DFT results

[MACE-MPA-0 (machine-learned potential)] Ta3PtSi4 (Pm, No. 6), biaxially strained by +1% in the (001) plane (remark: doubtful: it relaxed to a cell whose proportions differ from the given one's by over 8%): volume = 15.3 Å3/atom